Calculated properties

1. tetragonal Zr₂Zn in #139: r2SCAN DOS(EF)/(mean DOS on the emptier side) 1.028, mean DOS on the emptier side of the Fermi level 0.92 per eV per atom